When a sheet of GeSSe [P2/m] (2 layers) is calculated with PBE+D3(BJ), the work function is 5.7 eV.
We ran PBE+D3(BJ) on a 2D sheet of NbS2 [P63/mmc, No. 194] (2-layer slab) and found that its work function is 6.1 eV.